First-principles data

HSE06 run on N substituting for O near the a-HfO2/a-SiO2 interface, z = 1.3 Å into a-HfO2 (z = 0 at interface 1), bonding neighbors: 3 Hf (remark: one site in one model; includes a wider rearrangement of the stack; not converged with the cell's size; an unsure charge correction; this method missed its lab check) finished: thermodynamic charge-state transition energy (+5/+2) measured from the valence band top of amorphous HfO2 = 1.65 eV, EC − Et (+5/+2, a-HfO2) = 3.91 eV, thermodynamic charge-state transition energy (+5/+2) measured from the valence band top of amorphous SiO2 = 2.46 eV, EC − Et (+5/+2, a-SiO2) = 5.01 eV